Calculated properties

Crystal  Case  Method  Electron affinity (EA) [eV]
Ge2TeSe  free-standing 2D crystal  HSE06 hybrid DFT  3.3
KF  (110) slab, about 11 Å thick, with Ag for the outermost K  HSE06 hybrid DFT  3.7